Simulation summary

The (01-1) facet of K2CdCr2O8·2H2O (P-1, no. 2) (top layer KH, then O) was studied in r2SCAN meta-GGA, where its surface relaxation Δz of the outer H atoms (relative to the slab center, outward positive) equals -0.85 Å and its surface relaxation Δz of the outer K atoms (relative to the slab center, outward positive) equals -0.51 Å.

Within r2SCAN with HSE06 band edges, aktashite (Cu6Hg3As4S12) is found to have a p-type pinning level above the valence band edge of -0.08 eV and an n-type pinning energy below the conduction band minimum of 0.88 eV.

An interstitial Fe atom next to a substitutional Ge atom in c-Si was studied in HSE06 hybrid DFT, where its complex binding energy for Fermi energy at the valence band edge (energy released on pairing) equals -0.01 eV, its complex binding energy for Fermi energy at mid-gap (energy released on pairing) equals -0.01 eV, its complex binding energy for Fermi energy at the conduction band edge (energy released on pairing) equals -0.04 eV and its complex binding energy for neutral pair from neutral constituents (energy released on pairing) equals -0.04 eV.

Within HSE06 hybrid DFT, P substituting for Se in AsSe2 (C2, no. 5) (site 4c at 0.03 0.28 0.93) is found to have a transition level ε(+1/-1) measured from the VBM of 0.60 eV and a transition level ε(+1/-1) measured down from the CBM of 1.17 eV.